Cu3Au-type SnPt3, tin-site titanium, 1 in 8 by DFT-PBEsol -> mean density of states in a window of roughly ±0.4 eV centred on EF 0.363 states/eV per atom
Nb3TaHf2C6 [P-3m1], neutral hafnium vacancy defect, 36-atom cell by DFT-PBEsol -> mean density of states in a window of roughly ±0.4 eV centred on EF 0.280 states/eV per atom
A15 IrCr3, iridium-site zinc, 1 in 8 by r2SCAN+rVV10+SOC -> mean density of states in a window of roughly ±0.4 eV centred on EF 1.187 states/eV per atom
Ni7Sc [P-6m2] by DFT-r2SCAN -> mean density of states in a window of roughly ±0.4 eV centred on EF 1.080 states/eV per atom, spin polarization around the Fermi energy -65.56 %, largest local spin magnetic moment μ_spin 0.660 μ_B
Al2Cu4HfCa [P-6m2], hafnium-site titanium, 1 in 4 by vdW-DF3-opt1 -> mean density of states in a window of roughly ±0.4 eV centred on EF 0.460 states/eV per atom
D024 ZrPt3 [P63/mmc], Hf substituting for Zr (site 2 of 2), 1 in 8 by r2SCAN+D3(BJ)-ATM -> mean density of states in a window of roughly ±0.4 eV centred on EF 0.187 states/eV per atom
AgCuAl6 [Fm-3m], neutral Ag vacancy, 32-atom cell by DFT-PBEsol (remark: doubtful) -> mean density of states in a window of roughly ±0.4 eV centred on EF 0.383 states/eV per atom
ZrHfCN [P4mm] by DFT-HSE06 -> mean density of states in a window of roughly ±0.4 eV centred on EF 0.198 states/eV per atom